compound, symmetry, functional, heat of formation [eV/atom]
BeFeCo2, Fm-3m, MACE-MPA-0 (machine-learned potential), -0.2
TiVSi4, Amm2, PET-OMat-S (machine-learned potential), -0.4